First-principles data

Ru at the Σ9 (114)[1-10] symmetric tilt grain boundary in fcc Rh, substituting for Rh 1.1 Å from the boundary plane, one solute atom per 1.23 nm² by DFT-r2SCAN (remark: this method missed its lab check) => impurity segregation energy with respect to the substitutional position in bulk Rh (negative = attractive) -0.06 eV